Sr2CaAg6, (10-10) film, about 7 Å thick ({11-20} on the underlying hexagonal axes), with Au for the outermost Ag by DFT-LDA (remark: doubtful: the k-mesh, or the interpolation on it, may be too coarse) => WF 3.75 eV
ZrMo₃S₅Te₃ in P3m1, trigonal, neutral sulfur self-interstitial (Sᵢ), 36-atom supercell, elemental reference states by DFT-LDA (remark: doubtful: it includes the strain energy of another functional's geometry) => E_f -0.82 eV
PbSnSSe in Pm, monoclinic, neutral sulfur vacancy defect (VS) (next to 1 Pb and 2 Sn), simulation box of 32 atoms by HSE => theoretical maximum gap around the Fermi energy 0.573 eV, theoretical HOMO-LUMO energy gap ΔE_HL 0.573 eV
monoclinic Ga2S3 in Cc, Pb substituting for Ga (site 2 of 2), 1 in 12 by HLE17 => net spin magnetization integrated over the cell 0.994 μ_B, maximum local spin moment 0.268 μ_B